First-principles data

Q: What does HSE06 give for Pt3 Rh1 [Pmmm]?
A: The calculated electronic band gap is 0.0 eV.

Q: What does HISS+SOC give for Mg2 Y1 [Fd3̄m]?
A: The calculated electronic band gap is 0.0 eV.

Q: What does LDA give for Au1 K1 S2 [Pmmm] (remark: doubtful: the gap is so narrow that the bands may be crossed or inverted)?
A: The calculated electronic band gap is 0.1 eV.

Q: What does HSE06 give for Ga3 Nb1 [I4/mmm] (+1.6% uniaxial strain along [001])?
A: The calculated electronic band gap is 0.0 eV.

Experiment gives SiO2 (P3221) a band gap of 9.0 eV (quartz, approximate).
Q: What does HSE06 give for alpha-quartz SiO₂ [P3₂21]?
A: The calculated electronic band gap is 7.7 eV.

When unstrained GeO2 (rutile, P42/mnm) is measured, the band gap is 4.68 eV.
Task: estimate the GW (G0W0@r2SCAN) result for β-cristobalite-type GeO₂ [I4̄2d] (+2% biaxial strain in the (001) plane).
Answer: calculated electronic band gap 6.9 eV

Task: estimate the HSE12s+SOC result for Mg4S2SeTe [Cm].
Answer: calculated electronic band gap 1.7 eV

Q: What does r²SCAN give for Ta1 Ti2 W2 [I4/mmm]?
A: The calculated electronic band gap is 0.0 eV.

Task: estimate the MS-PBEl result for As1 Ba1 Ga1 Rh2 [I4mm] (+0.5% biaxial strain in the (100) plane).
Answer: calculated electronic band gap 0.0 eV

In experiments on unstrained Ag1 Ga1 O2 (α, delafossite, R-3m), the band gap is 2.38 eV.
Task: estimate the vdW-DF-cx result for Ag1 Ga1 O2 [I4̄2d] (+2.4% uniaxial strain along [110]) (remark: doubtful: the gap is so narrow that the bands may be crossed or inverted).
Answer: calculated electronic band gap 0.0 eV

Task: estimate the HSE06 result for As1 Ca4 Sb1 [P4/mmm].
Answer: calculated electronic band gap 0.0 eV

Task: estimate the rVV10 result for HfZrSe3Te [P3m1] (-2.25% uniaxial strain along [1-100]).
Answer: calculated electronic band gap 0.0 eV

Q: What does PBEsol+SOC give for P2 Se1 V1 Y4 [P2/m]?
A: The calculated electronic band gap is 0.0 eV.

Task: estimate the sX-LDA result for cubic BaFeO₃ [Pm3̄m] (at 1.5 GPa).
Answer: calculated electronic band gap 0.0 eV

Q: What does HSE06 give for Si11 Sn1 [P4̄m2]?
A: The calculated electronic band gap is 0.9 eV.

Q: What does PBEsol+SOC give for Mn2 Sc1 Si2 [I4/mmm] (on the lattice of ErMn2Si2)?
A: The calculated electronic band gap is 0.0 eV.

Q: What does TPSS give for Mo1 V3 [Cmcm]?
A: The calculated electronic band gap is 0.0 eV.

When unstrained PbO2 (β, P42/mnm) is measured, the optical gap is 1.7 eV.
Task: estimate the SG4 result for pyrite-type PbO₂ (+4.5% shear strain between [110] and [001]).
Answer: calculated electronic band gap 0.0 eV

Q: What does HSE06 give for Ta3Rh5 [Amm2] (on the lattice of Mo3Rh5)?
A: The calculated electronic band gap is 0.0 eV.

Q: What does HISS give for C1 Cd1 N2 [I4̄m2]?
A: The calculated electronic band gap is 4.0 eV.

Q: What does HSE06 give for Al1 In1 P1 Sb1 [Pmm2] (at 3 GPa)?
A: The calculated electronic band gap is 1.0 eV.

Task: estimate the r²SCAN result for Al1 As4 B1 Ga2 [P4̄2m].
Answer: calculated electronic band gap 0.8 eV

Q: What does HSE06 give for Cu1 Pt2 Y2 [Immm]?
A: The calculated electronic band gap is 0.0 eV.

Q: What does M06-SX give for Hg2 Se3 Te1 Zn2 [R3m]?
A: The calculated electronic band gap is 0.7 eV.